Calculated properties

| Formula | Space group | Functional | Bulk modulus [GPa] |
|---|---|---|---|
| O6 Ru2 W1 | P-421m | r²SCAN | 266 |
| Cr2 O5 W1 | C2/c | r2SCAN+U | 203 |
| Al1 Mn2 Si3 Sn3 | Cmcm | r²SCAN | 82 |
| CmCoAl | Imma | r²SCAN | 83 |